Simulation summary

r2SCAN predicts that interfacial V at coincident Mo(001)/TiN(001) (interfacial solute density of one atom per 0.79 nm², 8:9 surface cells in coincidence at 45°, TiN side strained by -0.7% and -0.7%) (remark: not checked against measurements; an idealized interface, with no sites tried inside the TiN) has a ΔE$_{seg}$ (free surface) for a solute moving from a bulk Mo substitutional site onto the TiN fracture surface, negative if bound of 3.20 eV.
r2SCAN gives Ar solute atom in the [001]-tilt Σ5 (210) symmetric grain boundary of bcc Mo (A = 0.89 nm² per solute) (remark: not checked against measurements) a free surface segregation energy E$_{seg}$ (bulk Mo substitutional reference, as-cleaved solute site, exothermic negative) of -8.66 eV.
r2SCAN predicts that Mn impurity at the coincidence interface of (110)-oriented Mo and (0001)-oriented Ti (1.05 nm² of interface per solute atom, supercell with 15:14 surface cells, rotation angle 0.4°, in-plane strains in Ti of 1.4% and -0.6%) (remark: not checked against measurements; an idealized interface, with no sites tried inside the Ti; the partner has distorted; the host has moments that may be an artifact) has a ΔE$_{seg}$^s, bulk Mo substitutional site → Mo fracture surface (negative if segregation is favored) of -0.62 eV.
r2SCAN predicts that Ge impurity at the coincidence interface of (110)-oriented Mo and (0001)-oriented Ru (1.05 nm² of interface per solute atom, supercell with 15:16 surface cells, rotation angle 24.7°, in-plane strains in Ru of 3% and 0.9%) (remark: not checked against measurements; an idealized interface, with no sites tried inside the Ru) has an E$_{seg}$^FS (solute on the Ru fracture surface vs. substitutional in bulk Mo, negative if bound) of -1.26 eV.
r2SCAN predicts that Co at the Mo(110)/Si-terminated 3C-SiC(111) coincidence interface (interfacial solute density of one atom per 0.84 nm², 6:5 surface cells in coincidence at 19.5°, SiC side strained by 2.3% and 0.2%) (remark: not checked against measurements; an idealized interface, with no sites tried inside the SiC) has a ΔE$_{seg}$^s, bulk Mo substitutional site → Mo fracture surface (negative if segregation is favored) of -0.76 eV.